Al2RuCo (P4/mmm), ε = +3% along [001], all other strain components zero by MACE-MPA-0 (machine-learned potential) (remark: without LO-TO splitting) → highest phonon wavenumber at q = 0 (without LO–TO splitting) 317 cm-1
Nb2TaVN4 (P3m1) by rev-vdW-DF2 → density of states within about 0.2 eV of the Fermi energy 0.138 states/eV per atom
ScBi2InO6 (R-3) by PBEsol → C33 137.7 GPa, C44 45.60 GPa, polycrystalline Poisson's ratio ν (Hill average) 0.261, polycrystalline longitudinal sound velocity 4.697 km/s, S-wave velocity of the polycrystalline material 2.671 km/s, ΘD (elastic) 364.4 K
boron antimonide (BSb), isolated sheet by r2SCAN → ionization potential 4.66 eV
MoBaS4 (I41/a), uniaxial [001] strain of -1% by PBEsol → harmonic mean of the directional hole effective masses 1.073 m0, total energy per atom referenced to zero strain 0.320 meV atom⁻¹, uniaxial tensile stress (negative in compression) -0.327 GPa
ordered Ba0.5Sr0.5Hf0.5Zr0.5O3 (P2/m), under 6 GPa by SCAN → CBM effective mass 0.51 m0
CuAu-type NiPt, under 4 GPa by AM05 → density of states within about 0.2 eV of the Fermi energy 1.896 states/eV per atom
ZnMn3F8 (P-42m), uniaxial [001] strain of -1.2% by PBEsol → unit-cell edge length a 5.186 Å, c-axis length 5.109 Å, D_calc 4.619 g cm⁻³, mean NN distance 2.049 Å, d_min(Mn–first shell) 2.113 Å, longest Mn bond length in the first coordination shell 2.383 Å
LiSbSe2 (I41/amd), (100) plane strained biaxially by -1.5% by PBEsol → calculated band gap Eg 0.00 eV
AlMgB2C2 (Pmm2) by PBEsol → unit-cell edge length a 2.587 Å, length of lattice vector b 4.932 Å, c-axis length 4.962 Å, D_calc 2.542 g cm⁻³, mean NN distance 1.848 Å
AlNbO4 (Pnc2), -1.5% biaxial strain in the (100) plane by MACE-MPA-0 (machine-learned potential) → total energy per atom referenced to zero strain 5.099 meV atom⁻¹, half-trace of the in-plane stress tensor (compression negative) -5.321 GPa
In2TeSe (Cm), Cm order with 48% unlike pairs by MACE-MPA-0+D3(BJ) (machine-learned potential) → mean atomic volume 32.7 A^3/atom
rock-salt lanthanum monotelluride by PBEsol → density of states within about 0.2 eV of the Fermi energy 0.677 states/eV per atom, mean carrier speed at the Fermi energy 6.560 10⁵ m/s
ordered Sn0.5Si0.5O2 (F-43m) by PBE → B0 97 GPa
NbV2TiO8 (C2/m) by PBEsol → density of states within about 0.4 eV of the Fermi energy 0.491 states/eV per atom, electron spin polarization in an energy window around EF 91.53 %, highest spin moment of any atom 1.318 Bohr magnetons
PbRbI2Br (Pmmm), under 8 GPa by PBEsol → harmonic mean of the directional hole effective masses 0.187 m0
MoNbN2 (P-3m1) by PBEsol → density of states within about 0.2 eV of the Fermi energy 0.387 states/eV per atom, mean carrier speed at the Fermi energy 6.086 10⁵ m/s
InAlN2 (P-6m2) by PBE → mean atomic volume 13.0 A^3/atom
ordered Sn0.5Ge0.25Si0.25 (P-4m2), uniaxial [110] strain of -0.5% by LAK → mean atomic volume 29.4 A^3/atom
CrMo3N4 (P-3m1), uniaxial [1-100] strain of +1.6% by PBEsol → density of states within about 0.2 eV of the Fermi energy 0.571 states/eV per atom, total energy per atom referenced to zero strain 3.779 meV atom⁻¹, uniaxial tensile stress (negative in compression) 7.920 GPa
CuMgP (Pnma), shear strain of +1.5% between the [100] and [001] directions by LDA → total energy per atom referenced to zero strain 0.628 meV atom⁻¹, τ_shear 0.943 GPa
ordered In0.75Ga0.25Se0.5S0.5 (P3m1), (0001) plane strained biaxially by +3% by LDA (remark: doubtful: it includes the strain energy of another functional's geometry) → total energy per atom referenced to zero strain 24.36 meV atom⁻¹
Pt2CoFe3 (P3m1) by PBEsol → net spin moment 1.73 Bohr magnetons per atom
Ir6ZrCaSi4 (P6/mmm), under 9 GPa by PBE → density of states within about 0.4 eV of the Fermi energy 0.340 states/eV per atom